Computed values

At the r²SCAN+rVV10 with HSE06 band edges level, a substitutional oxygen impurity at the nitrogen site (O_N) in Bi1 N1 Sr3 (Pm-3m, No. 221) (remark: Its formation energy is below zero at every Fermi level, so either the crystal takes up this defect in bulk, or a competing phase that would limit it isn't listed) shows a transition level above valence band (+1/0) of 0.92 eV and a transition level below conduction band (+1/0) of 0.01 eV.

At the r²SCAN with HSE06 band edges level, chalcopyrite BeSiAs2 shows a p type limit above valence band of -0.38 eV and a n type limit below conduction band of 0.16 eV.

At the r²SCAN+rVV10 with HSE06 band edges level, a substitutional oxygen impurity at the tellurium site (O_Te) in rock salt lead monotelluride shows an emission width at 300 K (hole capture at charge -2) of 0.33 eV.

At the r²SCAN+rVV10 level, a P6 Sb4 Se18(100) slab (P21/c, No. 14) (outermost layer Se (out of 3 Se), subsurface Sb, P, Se, 2 Se (out of 3 Se) and Se, from the bulk band edges) shows an ionization energy of 5.60 eV.

At the r²SCAN with HSE06 band edges level, a substitutional neodymium impurity at the scandium site (Nd_Sc) in S5 Sc4 Se1 (C2/m, No. 12) (4i, frac. coords. 0.18 0 0.12, growth conditions minimizing the defect's E_form) (remark: further charges may be stable) shows a formation energy with Fermi level in mid gap of 0.60 eV.

At the DFT-r2SCAN level, a B2 Cl1 La1 O4(011) slab (P-1, No. 2) (outermost layer O, subsurface BO) shows a filled surface states above valence top of 0.11 eV and a tensile surface stress averaged over directions of -0.4 N/m.

According to r²SCAN with HSE06 band edges, a calcium-on-potassium antisite defect (Ca_K) in Ca6 K2 O15 Si4 (P2/c, No. 13) (remark: further charges may be stable) has a unpaired electrons (charge +1) of 0.00 and a unpaired electrons (charge 0) of 1.

According to DFT-r2SCAN, the (110) surface of Ta4VMn5 (P4/mmm) (ending in Ta4VMn5 over Ta4VMn5) has an outer atoms move out from slab middle (Ta) of 0.04 Å, an outer atoms move out from slab middle (V) of 0.01 Å and an outer atoms move out from slab middle (Mn) of -0.06 Å.